Compound, Case, Theory, Remark, Result
CH3CH2I* dissociation to C2H5* + I* on N(CH3)2/Mo(110) with 4.5 N(CH3)2 species/nm², 1.12 nm² surface supercell, rev-vdW-DF2, "this method missed its lab check on clean surfaces' barriers; the layer rearranges into a higher form than its reference, and a lower one may exist; the barrier may be too low, as DFT didn't follow the whole path; any barrier to entering the layer is left out", ETS − E(gas-phase reactant) -0.53 eV
reaction Ru(Me-amd)2(CO)2* → Ru(Me-amd)2(CO)* + CO* on Ru(0001) precovered with 5.7 CO per nm², "1.59 nm² cell, Me-amd: N,N'-dimethylacetamidinate", RPBE//rev-vdW-DF2, -, ETS − E(gas-phase reactant) 1.64 eV
reaction Ir(Me-amd)(CO)2* → Ir(Me-amd)(CO)* + CO* on Ir(111) precovered with 5.0 C2H5 per nm², "1.61 nm² cell, Me-amd: N,N'-dimethylacetamidinate", RPBE//rev-vdW-DF2, -, "ETS − E(gas-phase reactant) 2.41 eV; ETS(covered) − ETS(clean), both relative to the gas phase 3.05 eV"
reaction Rh(acac)(cod)* → Rh(cyclo[CH2CH2CHCHCH2CHCHCH])(acac)* + H* on Rh(211) precovered with 7.3 CO per nm², "1.78 nm² cell, acac: acetylacetonate, cod: 1,5-cyclooctadiene", r2SCAN+rVV10//rev-vdW-DF2, the same calculation in rev-vdW-DF2 missed its lab check on clean surfaces' barriers; any barrier to entering the layer is left out; the slab's lower magnetic state isn't used, ETS − E(gas-phase reactant) -1.39 eV